Simulation summary

crystal  symmetry  system  theory  remark  result
NaSeAsS  Cc  neutral S-on-Se antisite, 32-atom cell, from the pure elements  SevenNet-l3i5 (machine-learned potential)  -  formation energy -0.03 eV
Au₂Nb  P6/mmm  Y dopant on a Nb site, substitution level 1/9  vdW-DF-cx  doubtful: it includes the strain energy of another functional's geometry  substitution energy -1.78 eV
Pd₅MnS  P4/mmm  vanadium dopant on a Mn site, substitution level 1/4  optPBE-vdW  -  density of states within about 0.4 eV of the Fermi level 0.574 states/eV per atom; spin polarisation near the Fermi level 25.38 %; net spin moment of the cell 15.71 μB; largest spin moment on one atom 4.064 μB
Cd₃PbSSe₃  Pmm2  -  HSE06 hybrid DFT  -  lattice constant a 4.350 Å; lattice constant b 9.065 Å; lattice constant c 6.186 Å; density 5.538 g/cm³; mean distance to the nearest neighbour 2.659 Å; mean distance from Cd to its 4 nearest neighbours 2.643 Å
NbTi₂  I4/mmm  (001) surface, film thickness 17.5 Å  DFT-LDA  -  density of states within about 0.2 eV of the Fermi level 1.746 states/eV per atom
Pd9GaSn2  I4mm  -  r²SCAN+SOC  -  density of states within about 0.4 eV of the Fermi level 0.380 states/eV per atom
Ca2Hf3O8  C2/m  (100) surface, 5.2 Å film  HSEsol  -  ionization potential 5.13 eV
HgCN2  P21/c  Cu substituting for Hg, 1 in 8  rVV10  -  theoretical widest gap near the Fermi level 0.996 eV; theoretical gap between filled and empty levels 0.286 eV
RhMo  P4/mmm  (110) surface, film thickness 11.5 Å  DFT-LDA  -  density of states within about 0.2 eV of the Fermi level 0.911 states/eV per atom
Ruddlesden-Popper Fe₂Sr₃O₆  -  -  DFT (PBEsol)  not the ground state  density of states within about 0.4 eV of the Fermi level 0.417 states/eV per atom; spin polarisation near the Fermi level -62.21 %; largest spin moment on one atom 3.182 μB
RuIr3  Pm-3m  (111) surface, 6.6 Å film  DFT (PBEsol)  -  density of states within about 0.2 eV of the Fermi level 1.270 states/eV per atom
Ru₂ScGe₂  I4/mmm  -  PBEsol+DMFT  -  largest lasting moment of a d shell in the paramagnet 0.055 μB; largest instantaneous moment of a d shell 1.444 μB
Cu₃Ag₅  Cm  neutral Ag-site vacancy (site 2 of 4), supercell of 32 atoms  HSE06 hybrid DFT  -  density of states within about 0.4 eV of the Fermi level 0.231 states/eV per atom
aragonite calcium carbonate  Pnma  (001) surface, film thickness 4.0 Å  r2SCAN meta-GGA  -  electron affinity 0.96 eV
Ga₅In₂Sb₇  P1  S dopant on a Sb site (site 5 of 7), substitution level 1/14  BEEF-vdW  doubtful  substitution energy -0.17 eV
PdCu4In  F-43m  Sn substituting for In, 1 in 4  r2SCAN meta-GGA  -  density of states within about 0.4 eV of the Fermi level 0.349 states/eV per atom